Computed values

Task: estimate the ωB97M-V//ωB97X-D3(BJ) result for the metathesis reaction TiBr4 + BCl3 → TiBr3Cl + BBrCl2 in the gas phase (remark: not checked against measurements).
Answer: reaction enthalpy at 298 K 11.2 kJ/mol, Gibbs energy of reaction at 100 °C and 1 bar 2.0 kJ/mol, Gibbs energy of reaction at 200 °C and 1 bar -0.7 kJ/mol, Gibbs energy of reaction at 300 °C and 1 bar -3.5 kJ/mol and Gibbs energy of reaction at 400 °C and 1 bar -6.4 kJ/mol

Task: estimate the r2SCAN+rVV10 result for a rearranged form of amorphous InGaZnO4 with OH, after replacing 3.4 OH per nm² by Br (1.16 nm² cell) (remark: a rebuilt layer, which a real surface needn't reach; from a provisional projection; one patch of a glass that a learned potential made).
Answer: mean ICOHP of the intact back bonds to O before the modification (surface Zn bonded to 1 Br of the added atoms) -1.65 eV and mean ICOHP of the intact back bonds to O after the modification (surface Zn bonded to 1 Br of the added atoms) -1.77 eV

Task: estimate the DD-RSH-CAM result for Sn on Sr's site in cubic SrTiO3 (Pm-3m).
Answer: distance from the Sn atom to its nearest neighbour, O (charge +2) 2.13 Å, displacement of the Sn atom from the lattice site (charge +2) 0.59 Å, distance from the Sn atom to its nearest neighbour, O (charge 0) 2.23 Å and displacement of the Sn atom from the lattice site (charge 0) 0.48 Å

Q: What does transition-state theory on HSE06-D3(BJ)//r2SCAN+rVV10 give for the reaction N-H* + Si3H8 → N-SiH(SiH3)2* + H2 on a-Si2N2O surface with 1.7 NH2 nm⁻², 3.4 OH nm⁻² and 3.4 NH nm⁻² (1.18 nm² supercell, gas pressure 10 Pa) (remark: r2SCAN+rVV10 missed its lab check on sticking probabilities; its edge-sharing tetrahedra may be unusually reactive; one patch of a glass that a learned potential made; the slab has a lower form; with estimated vibrations)?
A: The log10 of the net rate per site in s⁻¹, ignoring competing reactions (150 °C) is -13.0, the log10 of the net rate per site in s⁻¹, ignoring competing reactions (250 °C) is -10.8, the log10 of the net rate per site in s⁻¹, ignoring competing reactions (350 °C) is -9.3 and the log10 of the net rate per site in s⁻¹, ignoring competing reactions (450 °C) is -8.2.

Q: What does r2SCAN+rVV10 give for wurtzite GaN with Sc on 41.7% of the cation sites, with the dopants filling whole columns along c (stress-free, Ga28Sc20N48 cell, uniform polarization reversal through the layered hexagonal structure)?
A: The spontaneous polarization (half the charge switched along c) is 110.2 μC/cm², the mean travel of the anions relative to the cations is 1.125 Å and the effective charge of an anion over its travel is -3.04 e.

Task: estimate the ωB97M-V//r2SCAN+rVV10 result for the etch step *Al + *OH + HBr(g) → *Al-Br + H2O(g) (HBr turning OH into H2O) on amorphous Al2O3 surface with an OH density of 7.2 nm⁻² (1.11 nm² surface cell) (remark: not checked against measurements; a better way to the gas may need less; a higher saddle may lie on the way; a lower path may exist; one patch of a glass that a learned potential made; other bonds change too; the saddle covers only a later part of the step; the surface is metastable, as it has a lower form).
Answer: overall barrier (largest rise from any state to a later one, desorption included) 0.48 eV

Q: What does HSE06 on r2SCAN geometries give for an O atom (neighbours Zn at 1.94 Å (which has 4 O), Zn at 2.00 Å (4 O), Zn at 2.01 Å (4 O), Zn at 2.04 Å (4 O); 2.44 Å from the defect) at interstitial H (charge 0; as H on metal; nearest metals Zn at 1.7 Å, Zn at 1.8 Å, Zn at 2.9 Å, Zn at 3.2 Å and Zn at 3.2 Å) in amorphous In-Zn-O with In:Zn = 1:5 (remark: a learned potential made the glass; this form is never the stable one in HSE06)?
A: The net s spin on the atom (in its PAW sphere) is 0.008 electrons and the net p spin on the atom (in its PAW sphere) is 0.166 electrons.

Q: What does a mean-field microkinetic model on r2SCAN+rVV10//rev-vdW-DF2 (worse than guessing on published processes) give for thermal atomic layer deposition of PtSi from sequential PtF6 and Si2H6 pulses on the silicon-terminated PtSi(011) surface (lattice parameters b < a < c) (doses: 10 Pa for 2 s then 100 Pa for 10 s, with 5 s purges) (remark: this model missed its lab check; some by-products' volatility is assumed; saturation is unsure, as dense layers rebuild the surface; self-limited growth, off the film's composition)?
A: The net Pt growth per cycle (100 °C) is 4.5 atoms/nm² and the net Si growth per cycle (100 °C) is 0.40 atoms/nm².

Q: What does PBE0-D3(BJ)//ωB97X-D3(BJ) give for the gas-phase dissociative electron attachment e⁻ + SiCl3(OtBu) → SiCl2(OtBu)⁻ + Cl (remark: not checked against measurements)?
A: The thermochemical threshold energy at 0 K is 2.38 eV.

Q: What does r2SCAN give for a single F-for-O substitution in an amorphous oxide with cation composition In:Ga:Zn = 10:1:1 (q = +1, μ_3-fluoride, In–F = 2.19, 2.30, 2.58 Å) (remark: a learned potential made the glass)?
A: The highest harmonic wavenumber of the defect's atoms, with the host held is 339 cm-1 and the Bader charge of that F is -0.81 e.

Task: estimate the transition-state theory on r2SCAN+rVV10 result for the reaction SiH3CH3(g) → SiH2CH3* + H* (dissociative adsorption) at two bonded surface atoms (bare Ge and bare Ge) on hydrogen-passivated silicon (110) surface outside the reaction site (1.25 nm² surface cell) (remark: this method missed its lab check on barriers).
Answer: log10 of the rate of crossing the barrier in s⁻¹ (from the gas at 1 Torr, per free site, 400 °C) -0.6, log10 of the rate of crossing the barrier in s⁻¹ (from the gas at 1 Torr, per free site, 600 °C) 0.0, log10 of the rate of crossing the barrier in s⁻¹ (from the gas at 1 Torr, per free site, 800 °C) 0.4, log10 of the rate of crossing the barrier in s⁻¹ (from the gas at 1 Torr, per free site, 1000 °C) 0.7, log10 of the rate constant of crossing the barrier in s⁻¹ (from the adsorbed state, 400 °C) 7.0 and log10 of the rate constant of crossing the barrier in s⁻¹ (from the adsorbed state, 600 °C) 8.1

Task: estimate the r2SCAN+rVV10 result for the reaction Ca-O + H2O → Ca-OH + H-O of one molecule with one Ca-O bond in amorphous CaMgSi2O6 (lowest found in a search over such bonds) (remark: this method missed its lab check on reaction energies; a learned potential made the glass; the search is unsure in glasses with a metal).
Answer: reaction energy (from the free gas and the empty glass, negative if favourable) -1.24 eV